Calculated properties

Calculations on the band of the Si-H stretch of SiH bonded to B and two Si (one mode per cell) at the reacting site after the step BH3(g) + H* → BH2* + H2(g) (at a surface Si atom) on H-terminated Si(001)-(2×1) (2.4 nm² surface cell) with GGA-PBEsol (remark: the product may have lower forms) yield an average length of the stretching bonds of 1.513 Å. Calculations on the band of the Ru-C stretch of CH bonded to two C and Ru (mixed with the skeletal bend at Ru bonded to five C and two O; skeletal bend at CH bonded to two C and Ru; one mode per cell) at the reacting site after the step O-H* + Ru(EtCp)(dmpd) → O-Ru(EtCp)* + Hdmpd (dmpd = 2,4-dimethylpentadienyl) on α-cristobalite SiO₂(101) slab bearing 4.9 single silanols (≡Si-OH) per square nanometer of surface (1.6 nm² surface cell) with r2SCAN+rVV10 (remark: the product may have lower forms) yield an average length of the stretching bonds of 2.115 Å and a bond-projected interatomic force constant in Cartesian coordinates of 8.7 eV/Å².